First-principles data

[PBEsol ΔSCF on r2SCAN+rVV10 geometries] clean α-Al₂O₃(0001) slab, Cl atom (bonded to Ti) of intact adsorbed TiCl4, coverage 0.73 per nm² (remark: not checked against measurements; partly dissociated, with a bond stretched by over 18%): core-level Cl 2p3/2 binding-energy shift (relative to Cl bonded to Ti in gaseous TiCl4) = -2.62 eV
[rev-vdW-DF2//r2SCAN+rVV10] bare tungsten(110), reaction Mo(PhEt)2 → C16H19Mo* + H* (by C-H scission; Mo(PhEt)2 = bis(ethylbenzene)molybdenum) at a full inhibitor layer of 3-hexyne (bound by hexyne → C6H9* + ½ H2; 3.4 per nm²), less one molecule per cell,, 1.48 nm² cell (remark: not checked against measurements): activation barrier (from the adsorbed state) = 0.92 eV
[hybrid DFT (HSE06)] monoclinic ZrO2 [P21/c], interstitial O next to interstitial O, in its lowest form at each charge (remark: not checked against measurements): relaxation volume (charge +2, Fermi level at the valence band top) = 8.6 Å³, relaxation volume (charge +2, Fermi level at the conduction band bottom) = 7.5 Å³, slope of the formation energy with tensile biaxial strain in the (001) plane (charge +2, Fermi level at the valence band top) = -65 meV/%, slope of the formation energy with tensile strain under uniaxial stress along [100] (charge +2, Fermi level at the valence band top) = 0 meV/%
[HSE06 on r2SCAN geometries] amorphous InGaZnO4 of low density (5.53 g/cm³), O atom (bonded to 2 In and 1 Ga at 1.86 to 2.16 Å), defect-free, quenched sample 1 (remark: such values missed their lab check; a learned potential made the glass): quadrupole coupling C_Q of ¹⁷O = 5.51 MHz
[RPBE//rev-vdW-DF2] isomerization of cyclic C5* to CCCCC* over Ru(101̄5), ring-C5: a ring of bare carbon atoms (remark: not checked against measurements): reaction energy (each species adsorbed separately) = -1.76 eV
[r2SCAN+rVV10] trifluoroacetylacetone (enol) adsorbed on α-cristobalite SiO2(101) with 2.4 OSiMe3 and 2.4 OH per nm², coverage 0.61 per nm², intact (remark: distant slab atoms move, so it may depend on the cell's size; one of several forms of this termination; at best metastable, as a reacted form is lower in r2SCAN+rVV10): deformation energy of the surface = 0.21 eV, deformation energy of the adsorbate = 0.02 eV, interaction energy of the deformed adsorbate and surface = -0.97 eV, nonlocal dispersion term of the adsorption energy = -0.41 eV
[r2SCAN-D4//ωB97X-D3(BJ)] F-loss channel forming WCl⁻ in DEA to gaseous WFCl (remark: not checked against measurements; a ground state's spin is unsure): thermochemical threshold energy at 0 K = 4.38 eV
[rev-vdW-DF2] Al(acac)Cl adsorbed on Al/Sc-terminated Al3Sc(111), acac: acetylacetonate (remark: some starts fell apart, so it may be short-lived): shortest bond from adsorbate Al to surface Al = 2.54 Å, shortest bond from adsorbate Al to surface Sc = 3.10 Å, shortest bond from adsorbate Cl to surface Sc = 2.78 Å, longest C-C bond length within the adsorbate = 1.50 Å, Al-O bond length within the adsorbate = 1.82 Å, C-O bond length within the adsorbate = 1.31 Å